Simulation summary

At the HSE06 on r²SCAN+rVV10 geometries level, the P42/nmc tetragonal modification of HfO2 (epitaxially strained to the (001) plane of the polar phase at 0% biaxial strain, in its own lowest-energy orientation) (remark: the same calculation in r2SCAN+rVV10 missed its lab check) shows an energy relative to the polar Pca21 film of 81.2 meV per formula unit. According to DFT-r2SCAN, antipolar orthorhombic (Pbca) ZrO2 (clamped to the polar phase's (111) plane at 0% biaxial strain, in its own lowest orientation) (remark: not checked against measurements) has an energy relative to the polar Pca21 film of -9.2 meV per formula unit.